aqueous cleavage of the Ga-O bond of Ga(OH)2(H2O)-OZn(OH)(H2O)2 (a cluster model of an oxide of In, Ga, Zn or Sn, such as IGZO or ITO) by oxalic acid, plus 3 explicit H2O, etchant conc. 1 M, route beginning with attachment of the incoming group to the metal by LC-ωPBE-D3(BJ)/SMD//B3LYP-D4 (remark: this method missed its lab check; the vibrations don't confirm a saddle; includes the metal's uptake of water; the metal may hold too few waters; forms with a further bridge, which can be much lower, were left out) => first transition-state free energy referenced to the reactants at infinite separation (gallium–oxygen bond formation, 25 °C) -13.4 kJ/mol
iridium adatom on tungsten (211) by transition-state theory on RPBE with PBEsol's prefactor (remark: the same calculation in r2SCAN+rVV10 missed its lab check on barriers; the prefactor is assumed, and may be tenfold off) => single-path rate of place exchange between adatom and surface atom at 25 °C 2.6e-17 s⁻¹, single-path rate of place exchange between adatom and surface atom at 100 °C 1.6e-11 s⁻¹, single-path rate of place exchange between adatom and surface atom at 250 °C 6.2e-05 s⁻¹, single-path rate of place exchange between adatom and surface atom at 400 °C 0.28 s⁻¹
bare molybdenum(110), MoOCl4 adsorbed on a full inhibitor layer of acetylacetone (enol) (bound by Hacac → C5H7O2* + ½ H2; 3.3 per nm²), less one molecule per cell,, A = 1.54 nm² per cell by rev-vdW-DF2//r²SCAN+rVV10 (remark: not checked against measurements) => molecular adsorption energy, E(surface + molecule) − E(surface) − E(molecule) -3.35 eV
(Li, B)-codoped w-ZnO with Li on 4.17% and B on 4.17% of cation sites, stress-free, Zn<sub>44</sub>Li<sub>2</sub>B<sub>2</sub>O<sub>48</sub> SQS supercell, one configuration by HSE06 (remark: not checked against measurements) => electromechanical coupling factor kt² 6.5 %